We ran r²SCAN+rVV10 on Ca-doped rock-salt MgO (8 Ca replacing Mg in 16 formula units) (one quasi-random cell, stress-free) (remark: not checked against measurements) and found that its energy relative to 0.5 rock-salt MgO + 0.5 rock-salt CaO is 239.5 meV per formula unit.

We ran HSE06+D3(BJ)//r²SCAN+rVV10 on a 6-atom Pt cluster on bare monoclinic HfO2(-111) (unreacted with the surface) (remark: the same calculation in r2SCAN+rVV10 missed its lab check; rests on an intact structure that is metastable against reacting with the surface; the flat form isn't level) and found that its energy of the heaped or upright form less the flat-lying form is -0.39 eV.

We ran harmonic transition-state theory on RPBE//rev-vdW-DF2 on I atom transfer from adsorbed SiHI to the Si-terminated CoSi<sub>2</sub>(111) surface, leaving SiH* and found that its log10 of the forward rate constant in s⁻¹ (200 °C) is 7.1, its log10 of the forward rate constant in s⁻¹ (300 °C) is 8.1, its log10 of the forward rate constant in s⁻¹ (400 °C) is 8.8 and its log10 of the backward rate constant in s⁻¹ (300 °C, per site at unit coverages) is 5.2.

When the reaction HfCp(NMe2)3 → Hf(C5H5)(NMe2)2* + NMe2* (HfCp(NMe2)3 = (cyclopentadienyl)tris(dimethylamido)hafnium) at a full inhibitor layer of ethanethiol (bound by EtSH → C2H5S* + ½ H2; 6.1 per nm²), less one molecule per cell, on clean Cu(111) surface (1.48 nm² cell, gas at 10 Pa) is calculated with transition-state theory on optB88-vdW//r²SCAN+rVV10 (remark: not checked against measurements; a surface atom is drawn up, over an unknown barrier; from a constrained structure, not a true saddle; the final products' energy is unknown; with estimated vibrations), the log10 of the net rate per site in s⁻¹, ignoring competing reactions (150 °C) is -25.3, the log10 of the net rate per site in s⁻¹, ignoring competing reactions (250 °C) is -21.5 and the log10 of the net rate per site in s⁻¹, ignoring competing reactions (350 °C) is -18.9.

When an O atom (bonded to 1 Si at 1.63 Å and 1 Al at 1.73 Å with an angle of 161°; 3.3 Å from the defect's centre; 1.2 Å into the amorphous Al2O3 from the interface) at a Si dangling bond (backed by three Si) (charge -1; 0.2 Å into the Si from the interface) in a stack of Al<sub>2</sub>O<sub>3</sub>/Si(001) stack is calculated with r²SCAN ΔSCF on HSE06 geometries (remark: atoms' shifts narrowly missed their lab check; one small model of the interface), the core-level O 1s binding-energy shift (relative to the mean line inside the amorphous Al2O3 without the defect) is -1.57 eV.

We ran PBEsol ΔSCF on r²SCAN+rVV10 geometries on a C atom (bonded to 3 H and C; one of 2 alike) of intact adsorbed SiH3(NEt2) on clean RuAl(110) (coverage 1.00 per nm²) (remark: its lab check passed, but had no case like this; at best metastable, as a reacted form is lower) and found that its core-level C 1s binding energy (from the Fermi level, calibrated to one measured line) is 284.84 eV.

When the aqueous cleavage of the Si-Si bond of Si(OH)-Si under the dimer of a nine-atom cage cut from Si(100) and capped with H (a cluster model of silicon) by F⁻ (3 further explicit waters, etchant at 1 mol/L, associative path) is calculated with r²SCAN-D4/SMD//B3LYP-D4 (remark: this method missed its lab check; the change with temperature is unreliable), the log10 of the Eyring rate per bond in s⁻¹ (80 °C, 1 mol/L of etchant) is 3.4.

When the gas-phase dissociative ionization e⁻ + HfMeCl2 → HfMeCl⁺ + Cl + 2 e⁻ is calculated with ωB97M-V//ωB97X-D3(BJ) (remark: not checked against measurements), the thermochemical threshold energy at 0 K is 12.21 eV.

When the gas-phase dissociative ionization e⁻ + ZrCp(NMe2)2 → Zr(NMe2)2⁺ + Cp + 2 e⁻ is calculated with B2GP-PLYP-D3(BJ)//ωB97X-D3(BJ) (remark: not checked against measurements), the thermochemical threshold energy at 0 K is 9.98 eV.

When gaseous SnH2I2⁺ (doublet, cation of: dihydridodiiodotin) is calculated with ωB97X-D3(BJ), the Hirshfeld charge on the Sn atom is 0.55 e, the Hirshfeld charge on each H atom is 0.00 e, the Hirshfeld charge on each I atom is 0.23 e, the Hirshfeld spin population on the Sn atom is 0.01, the Hirshfeld spin population on each H atom is 0.00 and the Hirshfeld spin population on each I atom is 0.50.

When the gas-phase reaction HF + Si(NH2)(OSiH3)3 → NH3 + SiF(OSiH3)3 (second reactant: a molecular model of an amino group on oxide; surface modeled: silicon oxynitride) is calculated with PW6B95-D3(BJ)//ωB97X-D3(BJ) (remark: not checked against measurements), the activation enthalpy at 298 K (from separated reactants, singlet path) is 3.6 kJ/mol.

We ran harmonic transition-state theory on rev-vdW-DF2 on the reaction HCOOH* → COOH* + H* on Rh(111) precovered with 6.0 Cl per nm² (1.01 nm² cell) (remark: this method missed its lab check on clean surfaces' barriers) and found that its log10 of the forward rate constant in s⁻¹ (200 °C) is 7.5, its log10 of the forward rate constant in s⁻¹ (300 °C) is 8.3, its log10 of the forward rate constant in s⁻¹ (400 °C) is 8.8 and its log10 of the backward rate constant in s⁻¹ (300 °C, per site at unit coverages) is 5.6.

When interstitial H next to interstitial H in h-BN in P63/mmc (at the measured lattice, charge +1, spin 1/2, about Cs symmetry, nucleus: N with 3 B at 1.44 to 1.46 Å, 2.16 Å from the atom with the most spin, mean of 2 alike) is calculated with r²SCAN on HSE06 geometries (remark: this charge is never the stable one), the quadrupole coupling eQVzz/h of ¹⁴N is 0.80 MHz and the net spin on the atom (in its Voronoi cell) is 0.146 electrons.

When a pseudomorphically strained Mg thin film on an adsorbate-free Ti-terminated TiN(111) substrate is calculated with r²SCAN+rVV10 (remark: this method missed its lab check on wetting; the slab's magnetism may be an artefact), the energy per atom to add monolayer 1 from the unstrained bulk metal (negative if it wets) is -0.62 eV, the energy per atom to add monolayer 2 from the unstrained bulk metal is -0.05 eV, the energy per atom to add monolayer 3 from the unstrained bulk metal is 0.01 eV, the change in surface energy from the first monolayer, against the bulk metal is -1.30 J/m² and the binding energy per atom of the first monolayer against free atoms (positive if bound) is 2.44 eV.

We ran HSE06 on r²SCAN geometries on an H atom (of a hydroxyl; nearest O at 0.998 and 1.63 Å; its O has Zn at 2.15 Å (which has 5 O), Zn at 2.20 Å (5 O), In at 2.25 Å (5 O), In at 2.61 Å (6 O)) at interstitial H (charge -1; as a hydroxyl; nearest metals Zn at 2.3 Å, Zn at 2.3 Å, Zn at 2.5 Å, In at 2.6 Å and Ga at 2.7 Å) in amorphous In-Ga-Zn oxide (In:Ga:Zn = 5:1:6) (remark: such values missed their lab check, which had only other elements; a learned potential made the glass; it may ionize in a larger cell; metals trap two of the electrons, and in HSE06 such forms are almost never as stable as charge +1; includes a lasting rearrangement of the glass) and found that its quadrupole coupling C_Q of ²H is 0.200 MHz and its field-gradient asymmetry η is 0.07.

We ran PBEsol on rutile TiO2 with 2 In for Ti and 1 O vacancy in 12 formula units (lowest arrangement found, stress-free, space group Pm, the ideal rutile cell's axes a ≤ b) (remark: not checked against measurements; the rutile cell can't hold a distortion that may lower it) and found that its lattice constant a is 4.655 Å, its lattice constant b is 4.655 Å, its lattice constant c is 3.034 Å, its volume per formula unit is 32.83 Å³ and its largest deviation of a cell angle from 90° is 2.9 degrees.

We ran LAK on r²SCAN geometries on an O atom (bonded to 2 In and 2 Zn at 1.95 to 2.14 Å) in a-In–Ga–Zn–O with cation ratio In:Ga:Zn = 1:3:2 (defect-free, quenched sample 2) (remark: such values missed their lab check; a learned potential made the glass) and found that its quadrupole coupling C_Q of ¹⁷O is -2.07 MHz.

We ran RPBE//rev-vdW-DF2 on the reaction Ru(Me-amd)2* + O* → Ru(Me-amd)* + CH3NC(CH3)(O)NCH3* on Ru(10-15) (Me-amd: N,N'-dimethylacetamidinate) (remark: this method puts whole depositions too far uphill) and found that its reaction energy (each species adsorbed separately) is 1.40 eV.

We ran harmonic transition-state theory on RPBE//rev-vdW-DF2 on H atom transfer from adsorbed CH<sub>2</sub>C(CH<sub>2</sub>)N to the Si-terminated TaSi<sub>2</sub>(10-12) surface, leaving CH<sub>2</sub>C(CH)N* (remark: the surface itself rearranges) and found that its log10 of the forward rate constant in s⁻¹ (200 °C) is 2.9, its log10 of the forward rate constant in s⁻¹ (300 °C) is 4.7, its log10 of the forward rate constant in s⁻¹ (400 °C) is 6.0 and its log10 of the backward rate constant in s⁻¹ (300 °C, per site at unit coverages) is 7.2.

We ran ωB97M-V/SMD//B3LYP-D4 on hydrolytic cleavage of the gallium–oxygen bond of the Ga<sub>2</sub>O<sub>3</sub> model compound Ga(OH)<sub>2</sub>(H<sub>2</sub>O)-OGa(OH)<sub>2</sub>(H<sub>2</sub>O) by H2O in an aqueous medium (3 further explicit waters, in pure water, hydrolysis) (remark: this method missed its lab check; the change with temperature is unreliable; the metal has fewer neighbors than in many solids, so may react far more easily than its film; the metal may hold too few waters; ωB97M-V's barriers on metals are below measured ones; forms with a further bridge, which can be much lower, were left out) and found that its Gibbs energy barrier at 80 °C (largest rise from the reactants or any minimum reached first) is 38.2 kJ/mol, its log10 of the Eyring rate per bond in s⁻¹ (80 °C, in pure water) is 7.2, its Gibbs energy barrier at 160 °C (largest rise from the reactants or any minimum reached first) is 55.5 kJ/mol and its log10 of the Eyring rate per bond in s⁻¹ (160 °C, in pure water) is 6.3.

When beta-MoB<sub>2</sub> is calculated with rev-vdW-DF2 (remark: not checked against measurements), the harmonic free energy of formation at 200 °C is -0.450 eV/atom, the harmonic free energy of formation at 300 °C is -0.450 eV/atom and the harmonic free energy of formation at 400 °C is -0.449 eV/atom.

We ran HSE06 on r²SCAN geometries on the Si vacancy at the 30° Shockley partial in Si in Fd-3m (Burgers vector 1/6⟨112⟩, line along ⟨110⟩, glide plane (111), core structure: glide set, with its core atoms paired along the line, one defect per 15.4 Å of line) (remark: not checked against measurements) and found that its most stable charge state (at the core, Fermi level at mid-gap) is 0.00 e, its most stable charge state (in the bulk, Fermi level at mid-gap) is 0.00 e, its transition level above the bulk valence band (0/-1, at the core) is 1.02 eV, its transition level above the bulk valence band (+2/+1, in the bulk) is 0.08 eV, its transition level above the bulk valence band (+1/0, in the bulk) is 0.12 eV and its transition level above the bulk valence band (0/-1, in the bulk) is 0.79 eV.

When wurtzite-structure Al<sub>0.75</sub>Sc<sub>0.25</sub>N with 4.17% of its cation sites occupied by Y (stress-free, one quasi-random Al34Sc12Y2N48 cell) is calculated with HSE06, the longitudinal sound speed along c at open circuit is 9.05 km/s.

When an As substitutional in cubic diamond (C) (charge +1) is calculated with HSE06 (partly with r²SCAN force constants) + T-matrix (remark: not checked against measurements; from a small supercell, whose images affect the defect strongly), the resonant phonon-scattering frequency is 9.1 THz.